Simulation summary

We ran PET-OMat-S (machine-learned potential) on Mn2Re2O7 (Fd-3m) and found that its V/N is 12.1 Å^3/atom.